DFT results

According to r2SCAN molecular dynamics, the recoil ejection of Br from the surface of Br-modified Cu(110) (2.8 Br nm⁻² added to the bare surface) (PKA: outermost Br with 2 Br–Cu bonds to the surface, E_PKA = 3.941 eV, direction: outward normal, cell: 0.72 nm², temperature: 0 K, one trajectory) has a force pulling the Br back (at 17.18 fs) of 1.85 eV/Å, a force pulling the Br back (at 37.69 fs) of 1.74 eV/Å, a force pulling the Br back (at 62.6 fs) of 1.24 eV/Å, a force pulling the Br back (at 87.82 fs) of 0.81 eV/Å, a force pulling the Br back (at 123.06 fs) of 0.37 eV/Å and a force pulling the Br back (at 158.93 fs) of 0.20 eV/Å.